Computed values

formula	symmetry	system	functional	electronic density of states near the Fermi level (within about 0.4 eV) [states/eV per atom]	spin polarisation in the vicinity of the Fermi level [%]	largest on-site spin moment [μ_B]
NbV2TiO8	No. 6	ε_[001] = +3%, uniaxial	DFT (LDA)	0.351	40.74	1.214